Calculated properties

With DFT-PBEsol, we obtain for Pd3Ni4 (R3m) (spins ferromagnetic) a net spin moment of 0.50 Bohr magnetons per atom. With LDA (VWN), we obtain for B1 NdSe a net spin moment of 1.87 Bohr magnetons per atom.